First-principles data

Crystal	Symmetry	Case	Functional	Remark	Result	expt.
ordered Ge<sub>0.5</sub>Si<sub>3.5</sub>C	R3m	-	GGA-PBEsol	-	bulk modulus 106 GPa	-
TaFe<sub>2</sub>Ni	P4/mmm	at 2.5 gigapascals	GGA-PBEsol	without LO-TO splitting	highest zone-center phonon 280 cm-1	-
Hf<sub>3</sub>SSe<sub>5</sub>	P31m	-	PET-OMAD-S+D3(BJ) (machine-learned potential)	-	shear modulus (Hill average) 32.48 GPa; Young's modulus (Hill average) 77.93 GPa; elastic constant C11 114.8 GPa; elastic constant C12 22.93 GPa; elastic constant C13 15.66 GPa; elastic constant C33 66.24 GPa	-
CdBeSSe	P3m1	-	PET-OMat-S (machine-learned potential)	-	bulk modulus 59 GPa	-
CoNi7	Fm-3m	-	GGA-PBEsol	-	elastic constant C44 155.1 GPa; largest spin moment on one atom 1.715 μB; Poisson's ratio (Hill average) 0.294; longitudinal speed of sound in a polycrystal 6.383 km/s; transverse speed of sound in a polycrystal 3.450 km/s; elastic Debye temperature 525.4 K	-
Ga2In3As3Sb2	Imm2	-	r²SCAN	-	density 5.523 g/cm³; mean distance to the nearest neighbour 2.626 Å; lattice constant a 4.317 Å; lattice constant b 4.329 Å; lattice constant c 30.64 Å; mean distance from the In site to its 4 nearest neighbours 2.715 Å	-
V<sub>2</sub>MoSi	P4<sub>2</sub>/mmc	-	PET-OMAD-S (machine-learned potential)	-	bulk modulus 210 GPa	-
MgAg<sub>2</sub>SiS<sub>4</sub>	I-4	-	PET-MAD-S 1.6 (machine-learned potential)	-	lowest optical phonon at the zone centre (negative if imaginary) 32.54 cm⁻¹	-
CuPtF<sub>6</sub>	R-3	+1% [0001] uniaxial strain	SevenNet-0 (machine-learned potential)	-	energy relative to the unstrained cell 0.145 meV/atom; uniaxial stress, positive in tension 0.360 GPa	-
Ta<sub>3</sub>V<sub>3</sub>CN<sub>2</sub>	P3m1	-	HSE	-	formation energy -0.83 eV/atom	-
ordered Hg<sub>0.8</sub>Cd<sub>0.2</sub>Se<sub>0.2</sub>Te<sub>0.8</sub>	R3m	+1.2% [11-20]/[0001] shear strain	GGA-PBEsol	-	energy relative to the unstrained cell 0.175 meV/atom; shear stress 0.140 GPa	-
CaF<sub>2</sub> (calcium difluoride)	Fm-3m	+3.38% [110]/[001] shear strain	HSE	-	calculated band gap 9.32 eV	unstrained CaF2 (fluorite, Fm-3m): band gap = 12.0 eV